{"compound": "lithium hexafluorostannate", "space_group": "P-31m", "system": "keeping the Li2PbF6 lattice", "method": "HSE06+BSE", "binding energy of the lowest zero-momentum exciton [eV]": 2.543, "E_opt (first bright exciton) [eV]": 5.288, "BSE refractive index at 589 nm": 1.530}
{"compound": "Ge2S2SeTe", "space_group": "Pm", "system": "+1.5% biaxial strain in the (100) plane", "method": "r2SCAN+D3(BJ)", "density of states within about 0.2 eV of the Fermi energy [states/eV per atom]": 0.247, "mean in-plane stress (negative in compression) [GPa]": 2.085}
{"compound": "C5H7N11O6", "space_group": "P-1", "system": "pressurized to 1 GPa", "method": "rVV10", "calculated minimum direct band gap [eV]": 1.578}
{"compound": "Bi2 Li1 O6 Sc1", "space_group": "R3", "method": "hybrid DFT (HSE06)", "E_form [eV per atom]": -1.80}
{"compound": "Bi1 I6 In1 K2", "space_group": "R3", "method": "DFT (LDA)", "electron effective mass m* [m_e]": 0.28}
{"compound": "Ge2 Ni1 P3", "space_group": "Cm", "method": "DFT (PBEsol)", "mean atomic volume [Å³ per atom]": 18.3}
{"compound": "Sr2Ca2SiGe", "space_group": "Imma", "system": "+1.5% biaxial strain in the (001) plane", "method": "hybrid DFT (HSE06)", "calculated minimum direct band gap [eV]": 1.109, "strain energy [meV atom⁻¹]": 1.971, "mean in-plane stress (negative in compression) [GPa]": 0.689}
{"compound": "ZrSnS2Se2", "space_group": "Cm", "system": "+3% biaxial strain in the (010) plane", "method": "DFT (r2SCAN)", "longest Sn–neighbour distance in the first coordination sphere [Å]": 2.793, "strain component in the direction normal to (010) [%]": -1.483}
{"compound": "PdRu5Ge3", "space_group": "Amm2", "method": "MACE-MPA-0 (machine-learned potential)", "remark": "without LO-TO splitting", "highest phonon wavenumber at q = 0 (without LO–TO splitting) [cm⁻¹]": 287}
{"compound": "Cu2 Fe1 Mg1 N1", "space_group": "P4/mmm", "method": "DFT (PBEsol)", "E_form [eV per atom]": 0.06}
{"compound": "Te6 Ti1 V1 Zr1", "space_group": "Cm", "system": "keeping the HfZrVTe6 lattice", "method": "hybrid DFT (HSE06)", "calculated band gap [eV]": 0.00}
{"compound": "C22H16N2", "space_group": "P2_1/c", "system": "pressurized to 0.5 GPa", "method": "HSE06+D3", "calculated minimum direct band gap [eV]": 2.913}
{"compound": "Bi1 Ca2 O6 Ru1", "space_group": "C2/m", "method": "PBEsol+DMFT", "largest long-lived d-shell local moment in the paramagnetic state [μB]": 2.439, "highest instantaneous on-site magnetic moment of the d electrons [μB]": 2.738}
{"compound": "Ga12 Hf1", "space_group": "Fm-3m", "method": "DFT (r2SCAN)", "remark": "doubtful: two programs disagree under PBEsol", "volumetric mass density [g/cm3]": 5.873}
{"compound": "Zn4InAlO7", "space_group": "P63/mmc", "system": "-2.4% uniaxial strain along [1-100]", "method": "DFT (r2SCAN)", "cell length a [Å]": 3.201, "lattice parameter c [Å]": 32.99, "volumetric mass density [g/cm3]": 5.745, "average nearest-neighbor distance ⟨d_NN⟩ [Å]": 1.951, "smallest first-neighbour distance of zinc [Å]": 1.961, "longest Zn–neighbour distance in the first coordination sphere [Å]": 1.983, "expt.": "unstrained Zn4InAlO7 ((1,4)-type, P63/mmc): a = 3.277, c = 32.72 Å"}
{"compound": "As2 Na1 Sn2", "space_group": "R-3m", "system": "uniaxial strain ∥ [1-100]: -1.5%", "method": "rev-vdW-DF2", "density of states within about 0.2 eV of the Fermi energy [states/eV per atom]": 0.323}
{"compound": "SiN2", "space_group": "Pa-3", "system": "-1.2% biaxial strain in the (001) plane", "method": "DFT (PBEsol)", "strain energy [meV atom⁻¹]": 5.856, "mean in-plane stress (negative in compression) [GPa]": -10.75}
{"compound": "GST124", "system": "two-dimensional (2D) nanosheet, +2% uniaxial strain along the shortest lattice vector", "method": "DFT (LDA)", "remark": "doubtful: the gap is so narrow that the bands may be inverted", "directionally averaged hole effective mass (harmonic mean) [m_e]": 0.219}
{"compound": "Br2 Ge1 I1", "space_group": "C2/m", "method": "TASK", "calculated minimum direct band gap [eV]": 3.207}
{"compound": "ZnSiO3", "space_group": "R32", "system": "-0.5% biaxial strain in the (0001) plane", "method": "DFT (r2SCAN)", "remark": "doubtful", "directionally averaged hole effective mass (harmonic mean) [m_e]": 1.292}
{"compound": "zircon scandium vanadate", "system": "under biaxial strain of +1.5% in the (110) plane", "method": "DFT (r2SCAN)", "strain energy [meV atom⁻¹]": 3.362, "mean in-plane stress (negative in compression) [GPa]": 3.206}
{"compound": "YScO4", "space_group": "Cm", "method": "DFT (r2SCAN)", "remark": "doubtful", "directionally averaged hole effective mass (harmonic mean) [m_e]": 1.931}
{"compound": "Co1 Ir2 Zr1", "space_group": "P4/mmm", "system": "-3.6% (100) biaxial strain, out-of-plane dimension fixed", "method": "PET-OMat-S (machine-learned potential)", "strain energy [meV atom⁻¹]": 70.77, "mean in-plane stress (negative in compression) [GPa]": -23.25}
{"compound": "zirconium germanate", "space_group": "I-4m2", "method": "M08-HX", "calculated minimum direct band gap [eV]": 8.778}